Computed values

Task: estimate the PBEsol on r2SCAN+rVV10 geometries result for TiO2 in the rutile structure with Ti partially replaced by In and W (2 and 1, respectively, in 16 formula units) (lowest arrangement found, stress-free, space group P1, the ideal rutile cell's axes a ≤ b) (remark: not checked against measurements; the rutile cell can't hold a distortion that may lower it).
Answer: site-averaged aa component of the W Born effective charge tensor 7.76 e, site-averaged b-axis Born effective charge of tungsten 7.63 e, average dynamical effective charge of tungsten in the c direction 9.17 e, site-averaged aa component of the O Born effective charge tensor -2.89 e, site-averaged b-axis Born effective charge of oxygen -2.89 e and average dynamical effective charge of oxygen in the c direction -3.45 e